Formula  Space group  System  Method  Remark  Isotropic ¹⁷⁷Hf hyperfine coupling a [MHz]  Axial ¹⁷⁷Hf hyperfine coupling b (A∥ = a + 2b) [MHz]
monoclinic hafnium oxide  -  Cu–Ba complex (Cu<sub>i</sub>–Ba<sub>Hf</sub>), charge 0, spin 1/2, about C1 symmetry, nucleus: Hf with 7 O at 2.05 to 2.30 Å, 3.8 Å from the atom with the most spin  HSE06  hardly checked against measurements for such a metal; the isotropic part lacks core polarization  5.33  0.99
HZO  Pc  Ti–C complex (TiHf–CO), polar orthorhombic phase, Hf and Zr in alternate (001) planes, charge +1, spin 1/2, on the O site with 2 Hf and 1 Zr at a mean 2.11 Å, about C1 symmetry, nucleus: Hf with 6 O at 2.10 to 2.29 Å and 1 C at 2.29 Å, 2.29 Å from the atom with the most spin  HSE06  hardly checked against measurements for such a metal; this charge is never the stable one; the isotropic part lacks core polarization  57.9  8.28
hafnium silicate  I4<sub>1</sub>/amd  vanadium incorporated on the Hf sublattice, charge 0, spin 1/2, about D2d symmetry, nucleus: Hf with 8 O at 2.11 to 2.27 Å, 3.58 Å from the atom with the most spin, mean of 4 alike  HSE06  hardly checked against measurements for such a metal; the isotropic part lacks core polarization  1.30  -0.16
β-silicon nitride  -  Hf–Al complex (HfSi–AlSi), charge 0, spin 1/2, about Cs symmetry, nucleus: Hf with 5 N at 1.97 to 2.78 Å, part of the defect, 2.02 Å from the atom with the most spin  HSE06  the isotropic part lacks core polarization  -26.5  5.33